Simulation summary

We ran r2SCAN+U on Mn2HF3 (P-3m1) and found that its magnetic moment is 0.00 μB per atom.
We ran Boltzmann equation in r2SCAN+rVV10 on ZrTeSe2 (P21/m) (temperature: 300) and found that its mean width of the phonons, as a share of their frequency, at 300 K by the Boltzmann equation in r2SCAN is 1.70 % and its share of the lattice thermal conductivity that is tunnelling between modes at 300 K by the Boltzmann equation in r2SCAN is 2.00 %.
When Pd6BH3 (P31m) is calculated with r²SCAN, the volume is 10.9 Å³ per atom.
When TiW$_3$ (103) (Immm, #71) is calculated with r²SCAN, the surface energy is 3.42 J/m².